TaSiC₂ in #160 by WC -> density of states within about 0.2 eV of the Fermi level 0.387 states/eV per atom, mean Fermi velocity 3.706 10⁵ m/s